DFT results

TlCuAsBr6 in C2 by r²SCAN+rVV10 → magnitude of the Cu spin magnetic moment with spin-orbit coupling 0.47 μ_B
CdF$_{11}$Np$_{2}$ in #72 by r²SCAN+U → magnitude of the Np spin magnetic moment with spin-orbit coupling 2.04 μ_B, total m$_{s}$ (with SOC) 4.70 μB per formula unit
AmO$_{8}$P$_{2}$Ra in #15 by r2SCAN → magnitude of the Am spin magnetic moment with spin-orbit coupling 4.58 μ_B, total m$_{s}$ (with SOC) 4.83 μB per formula unit
Sc3Co2Sn3 in Cmcm by r2SCAN → magnitude of the Co spin magnetic moment with spin-orbit coupling 1.14 μ_B
CsMnPaSe3 in Cmcm by r²SCAN+rVV10 → magnitude of the Mn spin magnetic moment with spin-orbit coupling 3.84 μ_B, magnitude of the Pa spin magnetic moment with spin-orbit coupling 0.94 μ_B, total m$_{s}$ (with SOC) 3.07 μB per formula unit
BaO$_{8}$OsP$_{2}$ in #12 by r2SCAN → magnitude of the Os spin magnetic moment with spin-orbit coupling 0.92 μ_B
CoSn$_{2}$Y$_{3}$ in #62 by r2SCAN → magnitude of the Co spin magnetic moment with spin-orbit coupling 1.47 μ_B, total m$_{s}$ (with SOC) 0.35 μB per formula unit
Ba$_{2}$Bi$_{2}$CuF$_{14}$Zn in #15 by r²SCAN+U → magnitude of the Cu spin magnetic moment with spin-orbit coupling 0.80 μ_B, total m$_{s}$ (with SOC) 1.00 μB per formula unit
NaGd2WO6 in C2/m by r²SCAN+U → magnitude of the Gd spin magnetic moment with spin-orbit coupling 6.82 μ_B, magnitude of the W spin magnetic moment with spin-orbit coupling 0.41 μ_B
FeH$_{6}$U in #12 by r2SCAN → magnitude of the U spin magnetic moment with spin-orbit coupling 1.65 μ_B, total m$_{s}$ (with SOC) 1.91 μB per formula unit
Pa2U2Se7 in Imm2 by r2SCAN → magnitude of the U spin magnetic moment with spin-orbit coupling 2.36 μ_B, total m$_{s}$ (with SOC) 1.83 μB per formula unit
Li3PaZr2S6 in C2/m by r2SCAN → magnitude of the Pa spin magnetic moment with spin-orbit coupling 0.51 μ_B, magnitude of the Zr spin magnetic moment with spin-orbit coupling 0.33 μ_B